First-principles data

Within r2SCAN molecular dynamics, the N PKA in BN (boron nitride) (F4̄3m, #216) (bonded to 4 B, 184-atom cell at 0 K, kicked along [0.32 -0.48 1], 26° from pointing at a bonded neighbour, on a line that passes 0.6 Å from the N atom 4.4 Å ahead) is found to have a peak displacement of the struck atom (11.9 eV recoil) of 0.73 Å, a peak displacement of the struck atom (17.2 eV recoil) of 0.91 Å, a peak displacement of the struck atom (24.8 eV recoil) of 1.20 Å, a peak displacement of the struck atom (29.7 eV recoil) of 1.45 Å, a peak displacement of the struck atom (35.7 eV recoil) of 2.16 Å and a peak displacement of the struck atom (42.8 eV recoil) of 2.36 Å. the entrance-channel complex of the gas-phase Ta(CH₃)₃Cl₂ + Cl → Ta(CH₂)(CH₃)₂Cl₂ + HCl abstraction (doublet) was studied in PW6B95-D3(BJ)//ωB97X-D3(BJ) (remark: not checked against measurements), where its enthalpy relative to the separated reactants at 298 K equals -42.2 kJ mol⁻¹.